Calculated properties

MACE-MPA-0 (machine-learned potential) gives copper zinc tin sulfide (Cu2ZnSnS4) (#121) a shear modulus (Hill average) of 25.53 GPa, a Young's modulus (Hill average) of 67.91 GPa, an elastic constant C11 of 85.85 GPa, an elastic constant C12 of 59.40 GPa, an elastic constant C13 of 56.34 GPa and an elastic constant C33 of 82.84 GPa.
PET-MAD-S 1.6+D3(BJ) (machine-learned potential) gives TaMo3ReS10 (Cm) a shear modulus (Hill average) of 37.61 GPa, a Young's modulus (Hill average) of 91.82 GPa and a Poisson's ratio (Hill average) of 0.221.
MACE-MPA-0 (machine-learned potential) gives Fe2CoPd3Ni2 (R3m) a shear modulus (Hill average) of 66.21 GPa, a Young's modulus (Hill average) of 175.8 GPa, an elastic constant C11 of 274.1 GPa, an elastic constant C12 of 126.0 GPa, an elastic constant C13 of 106.8 GPa and an elastic constant C33 of 305.2 GPa.
MACE-MPA-0 (machine-learned potential) predicts that GeInN2Zr4 (#187) has a shear modulus (Hill average) of 67.76 GPa, a Young's modulus (Hill average) of 176.0 GPa, an elastic constant C11 of 233.2 GPa, an elastic constant C12 of 100.6 GPa, an elastic constant C13 of 109.5 GPa and an elastic constant C33 of 206.0 GPa.
PET-OMat-S (machine-learned potential) gives CoPd4Pt4 (#8) a shear modulus (Hill average) of 60.65 GPa, a Young's modulus (Hill average) of 164.9 GPa, a highest zone-centre vibration of the computed cell of 202.7 cm⁻¹, a Poisson's ratio (Hill average) of 0.360, a longitudinal speed of sound in a polycrystal of 4.219 km/s and a transverse speed of sound in a polycrystal of 1.976 km/s.
PET-OMat-S (machine-learned potential) predicts that AgAu2InMg2Y3 (#38) (remark: doubtful: it relaxed to a cell whose proportions differ from the given one's by over 8%) has a shear modulus (Hill average) of 27.14 GPa, a Young's modulus (Hill average) of 71.56 GPa, a Poisson's ratio (Hill average) of 0.318, a longitudinal speed of sound in a polycrystal of 3.703 km/s, a transverse speed of sound in a polycrystal of 1.913 km/s and an elastic Debye temperature of 223.6 K.
PET-OMAD-S (machine-learned potential) gives Al2BaMgSi (#44) a shear modulus (Hill average) of 32.84 GPa, a Young's modulus (Hill average) of 80.60 GPa, a Poisson's ratio (Hill average) of 0.227, a longitudinal speed of sound in a polycrystal of 5.147 km/s, a transverse speed of sound in a polycrystal of 3.058 km/s and an elastic Debye temperature of 354.3 K.
MACE-MPA-0 (machine-learned potential) gives MoN3Zr2 (#12) a shear modulus (Hill average) of 101.8 GPa, a Young's modulus (Hill average) of 265.9 GPa, a Poisson's ratio (Hill average) of 0.307, a longitudinal speed of sound in a polycrystal of 6.901 km/s, a transverse speed of sound in a polycrystal of 3.643 km/s and an elastic Debye temperature of 536.1 K.